Computed values

r²SCAN+rVV10 run on KLi2(OH)3 [Ama2] finished: calculated density = 2.09 g/cm³, decomposition energy (negative if stable) = 7 meV/atom, cohesive energy = 3.82 eV/atom
r²SCAN+D4 run on AuS₂I [No. 12] finished: calculated density = 6.31 g/cm³, decomposition energy (negative if stable) = 66 meV/atom
r2SCAN run on LiMgH2(BH4) [C2] finished: calculated density = 0.99 g/cm³, cohesive energy = 2.89 eV/atom
r2SCAN run on PaCuPO [No. 129] finished: calculated density = 9.58 g/cm³, decomposition energy (negative if stable) = -48 meV/atom, cohesive energy = 6.07 eV/atom, DOS at EF = 0.48 per eV per atom
r²SCAN+rVV10 run on Ce₃Au₃Sb₄ [No. 220] finished: calculated density = 9.71 g/cm³, decomposition energy (negative if stable) = 6 meV/atom, cohesive energy = 4.54 eV/atom
PBE run on Na2MnCl4 [Fd-3m] finished: calculated density = 2.28 g/cm³, decomposition energy (negative if stable) = 15 meV/atom, cohesive energy = 3.21 eV/atom [experiment: Na2MnCl4 (Sr2PbO4 type, Pbam): density 2.54 g/cm³ (single crystal, X-ray density)]
r2SCAN run on Ba₃AlO₄Cl [No. 140] finished: calculated density = 5.25 g/cm³, cohesive energy = 5.37 eV/atom
r²SCAN+D4 run on AlBr₂Cl [No. 14] finished: calculated density = 2.88 g/cm³, decomposition energy (negative if stable) = 31 meV/atom
PBE run on RbICl [C2/m] finished: calculated density = 2.11 g/cm³, decomposition energy (negative if stable) = 32 meV/atom, cohesive energy = 2.46 eV/atom
r2SCAN run on BaHfF₆ [No. 225] finished: calculated density = 3.66 g/cm³, decomposition energy (negative if stable) = 65 meV/atom, cohesive energy = 5.83 eV/atom
r2SCAN run on Zn3VSiN5 [P21] finished: calculated density = 5.22 g/cm³, decomposition energy (negative if stable) = 12 meV/atom, cohesive energy = 4.50 eV/atom
r2SCAN run on Rb₂Ti₂O₅ [No. 12] finished: calculated density = 3.85 g/cm³, decomposition energy (negative if stable) = -19 meV/atom, cohesive energy = 5.69 eV/atom